First-principles data

Q: What does DFT-r2SCAN give for Na3Ga3Sb4O12 (space group I-43d)?
A: The net magnetization is 0.0 Bohr magnetons per atom.

Q: What does DFT-r2SCAN give for TiNi3Cu (space group P-3m1)?
A: The net magnetization is 0.0 Bohr magnetons per atom.